Simulation summary

HSE predicts that MgHf2O5 [Cmcm] has a smallest HSE06 direct gap between the first and second conduction bands near the band edge (up to 5 eV) of 0.37 eV. r²SCAN predicts that the (11-21) surface of NdNi4Ga6 [P-6m2] (no spin) has a surface energy of 1.41 J m-2. r²SCAN gives distorted inverse spinel lithium copper vanadate a bulk modulus B of 103 GPa. r²SCAN gives Ag2CdSiSeS3 [Pmn2_1] a bulk modulus B of 57 GPa. r²SCAN+rVV10 gives a neutral Ga vacancy in GaGeSb [P-3m1] (Ga-rich) a formation energy of 1.96 eV. the study of doping limits (r²SCAN, against HSE06's band edges) predicts that Ba2ZnMoO6 [Fm-3m] has an E_CBM − E_pin for n-type doping of -0.194 eV and a p-type doping limit above the VBM of 1.65 eV. r²SCAN gives HfIrSi [Pnma] a bulk modulus B of 228 GPa. r²SCAN gives Sm11Y5O24 [P1] a crystal density of 6.48 g/cc and a signed distance to the hull of all other phases (positive above) of 6 meV atom⁻¹.